Simulation summary

orthorhombic Hf₃Si₄Ta₄Ti (space group Amm2), -1% biaxial strain in the (001) plane
functional: HSE06
average volume per atom: 16.6 Å3/atom

monoclinic AuV₂ (space group C2/m), +1% biaxial strain in the (100) plane
functional: SevenNet-0 (machine-learned potential)
average volume per atom: 15.0 Å3/atom

monoclinic C₃H₃BrN₂O₃ (space group P2₁/m), +1% biaxial strain in the (001) plane
functional: rVV10
average volume per atom: 11.9 Å3/atom

tetragonal Au₅Zn₃ (space group P4/mmm), at 5 GPa
functional: PBEsol
average volume per atom: 15.4 Å3/atom